Simulation summary

We ran LAK ΔSCF on r2SCAN geometries on an O atom (neighbours Ga at 1.86 Å (which has 4 O), Ga at 1.92 Å (5 O), In at 2.09 Å (4 O); 2.96 Å from the defect) at an O vacancy holding one H (charge +1; as H on metal; the missing O was bonded to 2 In and 2 Zn; nearest metals Zn at 1.7 Å, In at 2.3 Å, Zn at 2.4 Å, In at 2.8 Å and Zn at 4.3 Å) in amorphous InGaZnO4 of low density (5.24 g/cm³) (remark: not checked against measurements; a learned potential made the glass; includes a lasting rearrangement of the glass; without the cell's charged background, about 0.2 eV higher per unit of positive charge) and found that its O 1s core-level shift (CLS) from the mean O binding energy in the pristine film is -0.26 eV. We ran PBEsol ΔSCF on r2SCAN+rVV10 geometries on an O atom (in C5H13O2Si; bonded to C and Si; accepting an H bond from O; one of 2 alike) of the adsorbed product of the step O-H* + Si(nPr)(OMe)3 → O-Si(nPr)(OMe)2* + MeOH on OH-terminated α-cristobalite SiO2(101) bearing 4.9 single Si–OH groups per square nanometer (coverage 0.61 per nm²) (remark: not checked against measurements; the product may have lower forms) and found that its core-level O 1s binding-energy shift (relative to O bonded to C and Si in gaseous Si(nPr)(OMe)3) is 0.45 eV.